According to DFT (LDA), β-TaNO (remark: doubtful: it includes the strain energy of another functional's geometry) has an E_f of -2.34 eV/atom.
At the SevenNet-l3i5 (machine-learned potential) level, HfZrIr4Ga2 (Cmmm) shows an E_f of -0.74 eV/atom.
According to DFT-r2SCAN, Yb6LuScO2 (Fm-3m) (remark: doubtful) has an E_f of -1.13 eV/atom.
According to BEEF-vdW, GaAl3N3As (P3m1) has an E_f of -0.63 eV/atom.
At the DFT-r2SCAN level, InBAl2Sb4 (I-4) shows an E_f of -0.02 eV/atom.
At the DFT-HSE06 level, KBaSb (P63/mmc) shows an E_f of -0.79 eV/atom.
At the WC level, NaLi2BiBr6 (R3) shows an E_f of -1.40 eV/atom.
According to DFT-PBEsol, LiTlZrF6 (P312) has an E_f of -3.14 eV/atom.
According to LAK, SnGe (Cm) (remark: doubtful: it includes the strain energy of another functional's geometry) has an E_f of 0.30 eV/atom.
At the WC level, Hf3N4 (R-3m) shows an E_f of -1.98 eV/atom.
At the DFT (LDA) level, Ti3RuRh2 (P4/mmm) shows an E_f of -0.74 eV/atom.
At the DFT-PBEsol level, LuScO3 (P21/m) shows an E_f of -3.53 eV/atom.